First-principles data

We ran B2GP-PLYP-D3(BJ)//ωB97X-D3(BJ) on the gas-phase dissociation SiH3(iBu) → SiH2(iBu) + H (remark: not checked against measurements) and found that its bond dissociation energy at 0 K is 3.83 eV. We ran B2GP-PLYP-D3(BJ)//ωB97X-D3(BJ) on MoHF2 → MoHF + F (gas phase) (remark: not checked against measurements) and found that its bond dissociation energy at 0 K is 5.37 eV. When the gas-phase dissociation Mo(NtBu)(NMe2) → Mo(NtBu) + NMe2 is calculated with PBE0-D3(BJ)//ωB97X-D3(BJ) (remark: not checked against measurements; a ground state's spin is unsure), the bond dissociation energy at 0 K is 3.71 eV. We ran r²SCAN-D4//ωB97X-D3(BJ) on the gas-phase dissociation SiMe(NMe2)3 → Si(NMe2)3 + CH3 (remark: not checked against measurements) and found that its bond dissociation energy at 0 K is 3.56 eV. We ran PBE0-D3(BJ)//ωB97X-D3(BJ) on the gas-phase dissociation Sn(OH)(Me-amd) → Sn(Me-amd) + OH (Me-amd: N,N'-dimethylacetamidinato) (remark: not checked against measurements) and found that its bond dissociation energy at 0 K is 3.78 eV. When cleavage of the BF3–NH3 bond in gas-phase BF3(NH3) is calculated with CCSD(T)//ωB97X-D3(BJ) (remark: not checked against measurements), the bond dissociation energy at 0 K is 0.82 eV. When TiOCl → TiCl + O (gas phase) is calculated with B2GP-PLYP-D3(BJ)//ωB97X-D3(BJ) (remark: not checked against measurements), the bond dissociation energy at 0 K is 7.16 eV. We ran PBE0-D3(BJ)//ωB97X-D3(BJ) on C3H6 → CH3CCH2 + H (gas phase) (parent molecule: propene) (remark: not checked against measurements) and found that its bond dissociation energy at 0 K is 4.39 eV. We ran PBE0-D3(BJ)//ωB97X-D3(BJ) on the dissociation of gaseous MgI into Mg and I atoms (remark: not checked against measurements) and found that its bond dissociation energy at 0 K is 2.06 eV. We ran CCSD(T)//ωB97X-D3(BJ) on MoF4Cl → MoF3Cl + F (gas phase) (remark: not checked against measurements; some of this molecule's thresholds have a large triples correction) and found that its bond dissociation energy at 0 K is 3.89 eV. When the gas-phase dissociation TiCl3(OMe) → TiCl3 + OCH3 is calculated with r²SCAN-D4//ωB97X-D3(BJ) (remark: not checked against measurements), the bond dissociation energy at 0 K is 4.16 eV. When the gas-phase dissociation Pt(CO)2(NH3) → Pt(CO)(NH3) + CO is calculated with CCSD(T)//ωB97X-D3(BJ) (remark: not checked against measurements), the bond dissociation energy at 0 K is 0.45 eV. When the gas-phase dissociation ZnCl(OtBu) → Zn(OtBu) + Cl is calculated with ωB97M-V//ωB97X-D3(BJ) (remark: not checked against measurements), the bond dissociation energy at 0 K is 4.53 eV. We ran B2GP-PLYP-D3(BJ)//ωB97X-D3(BJ) on cleavage of the SiF2–NH3 bond in gas-phase SiF2(NH3) (remark: not checked against measurements) and found that its bond dissociation energy at 0 K is 0.64 eV. When cleavage of the Ni(CO)–C2H4 bond in gas-phase Ni(C2H4)(CO) is calculated with CCSD(T)//ωB97X-D3(BJ) (remark: not checked against measurements; some of this molecule's thresholds have a large triples correction), the bond dissociation energy at 0 K is 1.69 eV. We ran ωB97M-V//ωB97X-D3(BJ) on cleavage of the RuH2(PF3)2–PF3 bond in gas-phase RuH2(PF3)3 (remark: not checked against measurements) and found that its bond dissociation energy at 0 K is 1.73 eV.